The (010) surface of CdHg2Zn2Se5 in Imm2, No. 44 (film thickness 6.3 Å) was studied in HISS, where its electron affinity (EA) equals 4.0 eV.
Within r2SCAN+D3(BJ)-ATM+SOC, the (11-20) surface of Al2PSb in R3m, No. 160 (film thickness 10.3 Å) is found to have an electron affinity (EA) of 4.4 eV.
When PbS (Fm-3m) is measured, the electron affinity is 4.6 eV (300 K). Within PBEsol, the (110) surface of rock-salt PbS (film thickness 12.5 Å) is found to have an electron affinity (EA) of 3.6 eV.
The (11-20) surface of Al4P3As in P3m1 (5.8 Å film) was studied in LDA, where its electron affinity (EA) equals 4.7 eV.
Within rev-vdW-DF2, a two-dimensional crystal of HfSSe in C2/c, No. 15 (1 monolayer) is found to have an electron affinity (EA) of 5.2 eV.
A two-dimensional crystal of AlSiTe in R-3m, No. 166 (1 monolayer) was studied in LDA+SOC, where its electron affinity (EA) equals 3.7 eV.
Within r2SCAN, the (110) surface of CsSnS3 in P-1, No. 2 (film thickness 14.4 Å) is found to have an electron affinity (EA) of 3.2 eV.
The (001) surface of In2SnO5 in Cmcm, No. 63 (film thickness 5.2 Å) was studied in PBEsol, where its electron affinity (EA) equals 4.9 eV.
The (0001) surface of SiGe in P-6m2 (6.4 Å film, hydrogen-capped) was studied in HSE06@PBE, where its electron affinity (EA) equals 3.2 eV.
The (101) surface of Tl2SeI4 in I4/mmm (5.9 Å film) was studied in LDA, where its electron affinity (EA) equals 4.1 eV.
Within LDA, a two-dimensional crystal of In8Te2Se3S3 in Cm, No. 8 (2 layers thick) (remark: doubtful) is found to have an electron affinity (EA) of 4.7 eV.
The (010) surface of Pb5HgTe6 in C2/m, No. 12 (film thickness 6.8 Å) was studied in r2SCAN, where its electron affinity (EA) equals 4.3 eV.